Computed values

With r2SCAN on HSE06 geometries, we obtain for Nb at the Si position (Nb_Si) in zinc-blende Si0.5Ge0.5 (an ordered alloy, charge 0, spin 1/2, about D2d symmetry, nucleus: Nb with 4 Ge at 2.54 Å, part of the defect and with the most spin) (remark: transition-metal guests' couplings missed their lab check; the orbital term is left out, and may be large; in a test radical the isotropic part was over 25% off the all-electron value) an axial part (A∥ − A_iso)/2 of the niobium-93 hyperfine tensor of -51.0 MHz.
With HSE06, we obtain for Nb on Si's site in β-Si3N4 in P63/m (charge 0, spin 1/2, about Cs symmetry, nucleus: Nb with 5 N at 1.94 to 2.76 Å, part of the defect and with the most spin) (remark: transition-metal guests' couplings missed their lab check; the orbital term is left out, and may be large) an axial part (A∥ − A_iso)/2 of the niobium-93 hyperfine tensor of 84.1 MHz.
Calculations on the Y–Nb complex (Y_Hf–Nb_Hf) in m-HfO2 (charge -1, spin 1/2, about C1 symmetry, nucleus: Nb with 7 O at 2.00 to 2.26 Å, part of the defect and with the most spin) with DD-PBE0 on HSE06 geometries (remark: transition-metal guests' couplings missed their lab check; the orbital term is left out, and may be large) yield an axial part (A∥ − A_iso)/2 of the niobium-93 hyperfine tensor of -96.8 MHz.
With r2SCAN on HSE06 geometries, we obtain for Nb at the Ga position (Nb_Ga) in monoclinic Ga2O3 (charge +1, spin 1/2, on the Ga site with 6 O at a mean 2.00 Å, about Cs symmetry, nucleus: Nb with 6 O at 1.97 to 2.14 Å, part of the defect and with the most spin) (remark: transition-metal guests' couplings missed their lab check; the orbital term is left out, and may be large; in a test radical the isotropic part was over 25% off the all-electron value) an axial part (A∥ − A_iso)/2 of the niobium-93 hyperfine tensor of -94.1 MHz.
With HSE06, we obtain for the F–Nb complex (F_i–Nb_Zr) in monoclinic ZrO2 in #14 (charge -2, spin 1, about C1 symmetry, nucleus: Nb with 7 O at 2.07 to 2.35 Å, part of the defect and with the most spin) (remark: transition-metal guests' couplings missed their lab check; the orbital term is left out, and may be large) an axial part (A∥ − A_iso)/2 of the niobium-93 hyperfine tensor of 18.5 MHz.